Simulation summary

Task: estimate the LDA (VWN) result for NiPtGe₂ (Pmn2₁).
Answer: density of states within about 0.4 eV of the Fermi level 0.345 states/eV per atom

Task: estimate the PBE result for NbMoSSeTe2 (P3m1) (2 + 2 superlattice).
Answer: magnetic moment 0.00 μB per atom

Q: What does r2SCAN+D3(BJ) give for a nanosheet of In₂SeS (bilayer, 180° twist, S on top of In) (remark: doubtful)?
A: The ionization energy is 5.98 eV.

Q: What does PET-MAD-S 1.6 (machine-learned potential) give for ZnCd₃S₂Te₂ (Pm)?
A: The bulk modulus is 47 GPa.

Task: estimate the RPBE result for HfTiCN (P-6m2) (2 + 2 superlattice) (remark: doubtful: it includes the strain energy of another functional's geometry).
Answer: formation energy -1.01 eV per atom

Q: What does PBEsol give for Mg2ZnCdTe4 (P-4m2) (1 + 1 superlattice)?
A: The volume is 32.2 Å³ per atom.

Task: estimate the PET-MAD-S 1.6 (machine-learned potential) result for Cd₄S₂TeSe (Pm) (1/1 SL).
Answer: bulk modulus 50 GPa

Q: What does HSE06@PBE give for a nanosheet of GaInTe₂ (remark: doubtful)?
A: The ionization energy is 5.71 eV.